DFT results

Ga<sub>2</sub>NAs (space group No. 6), neutral point defect As<sub>N</sub> (site 2 of 3), periodic cell with 24 atoms by PBEsol → density of electronic states g(E) within roughly 0.4 eV on either side of the Fermi level 0.098 states/eV per atom
AlAs, neutral point defect As<sub>i</sub>, 54-atom cell, Al-rich growth conditions by r2SCAN (remark: doubtful) → defect formation enthalpy ΔH<sub>f</sub> 5.26 eV
Ni<sub>3</sub>P (space group No. 63), (001) face, 16.4 Å thick by r2SCAN → calculated VBM–CBM gap 0.00 eV [measured: bulk Ni3P (I-4): band gap = 0 eV (a metal, no gap)]
TaW4N5 (space group Cm), Mo substituting for W (site 1 of 2), 1 in 12 by PBEsol → density of electronic states g(E) within roughly 0.4 eV on either side of the Fermi level 0.450 states/eV per atom
BaAu2Ga2 (space group I4/mmm), (100) surface, 9.1 Å film by WC (remark: doubtful: it includes the strain energy of another functional's geometry) → E<sub>surf</sub> 0.96 J/m^2
ZnP<sub>2</sub> (space group No. 33), (100) face, 18.4 Å thick by WC → ionisation energy 4.97 eV
KCrC4H4O10 (space group C2/m) by HSE06 → lattice parameter a 6.773 Å, unit-cell parameter b 7.165 Å, lattice parameter c 10.08 Å
Sn<sub>6</sub>Au<sub>2</sub>NiPd (space group No. 14), (010) face, 12.8 Å thick by N12 → density of electronic states g(E) within roughly 0.2 eV on either side of the Fermi level 0.428 states/eV per atom
YZrN2 (space group R-3m), Nb substituting for Zr, 1 in 7 by BEEF-vdW → density of electronic states g(E) within roughly 0.4 eV on either side of the Fermi level 0.244 states/eV per atom
IrRu<sub>2</sub>O<sub>6</sub> (space group No. 164) by r2SCAN → lattice parameter a 3.445 Å, lattice parameter c 8.263 Å, density ρ 9.587 g cm⁻³, average nearest-neighbor distance ⟨d<sub>NN</sub>⟩ 2.070 Å, minimum atomic pair distance r<sub>min</sub> 2.058 Å
AuCo<sub>3</sub>N (space group No. 221) by r2SCAN → density of electronic states g(E) within roughly 0.4 eV on either side of the Fermi level 0.599 states/eV per atom, spin polarisation of the electronic states near the Fermi level -71.87 %, largest atomic spin magnetic moment 1.697 μB
HfTiRh6 (space group P4/mmm), Na substituting for Hf, 1 in 4 by PBEsol → substitution energy 4.70 eV